DFT results

* CsCl-type CoSi (space group Pm-3m), at 1.5 GPa: WC density of states N(E) averaged over approximately EF ± 0.2 eV 0.891 states/eV per atom, average vF 2.596 10⁵ m/s, spin polarization ratio near the Fermi energy -53.18 %, maximum spin magnetic moment on a single atom 0.466 μB
* Ti3Co3GeSi2 (space group P-62m, no. 189), at 3 GPa: LDA density of states N(E) averaged over approximately EF ± 0.2 eV 0.728 states/eV per atom